At the GGA-PBEsol level, barium silicide (space group #191) shows an electronic density of states near the Fermi level (within about 0.4 eV) of 0.525 states/eV per atom.